{"compound": "ThAsS", "space_group": "P4/nmm", "system": "(101) surface, 14.3 Å film", "method": "HSE06", "remark": "doubtful: it includes the strain energy of another functional's geometry", "surface energy [J/m2]": 0.86}
{"compound": "RuNbC", "space_group": "#129", "method": "PET-OMat-S (machine-learned potential)", "elastic constant C44 [GPa]": 102.1, "Poisson's ratio (Hill average)": 0.302, "longitudinal speed of sound in a polycrystal [km/s]": 6.960, "transverse speed of sound in a polycrystal [km/s]": 3.705, "elastic Debye temperature [K]": 530.9}
{"compound": "B4P3As", "space_group": "#156", "system": "(11-20) surface, 8.1 Å thick", "method": "GGA-PBEsol", "electron affinity [eV]": 4.61}
{"compound": "Zn2Ba3P4", "space_group": "#12", "method": "SevenNet-l3i5 (machine-learned potential)", "remark": "without LO-TO splitting", "top optical phonon [cm-1]": 324}
{"compound": "Au4Sr2Ge3As", "space_group": "#21", "method": "r²SCAN", "lattice constant a [Å]": 6.379, "lattice constant b [Å]": 6.397, "lattice constant c [Å]": 10.64}
{"compound": "Ti4Co7Ge6", "space_group": "Im-3m", "system": "Re substituting for Ti, 1 in 8", "method": "GGA-PBEsol", "substitution energy [eV]": 2.82}
{"compound": "Ta5W3", "space_group": "Im-3m", "method": "rev-vdW-DF2", "density of states within about 0.4 eV of the Fermi level [states/eV per atom]": 0.938}
{"compound": "Al3Ru2Mg", "space_group": "#123", "method": "HISS", "calculated band gap [eV]": 0.00}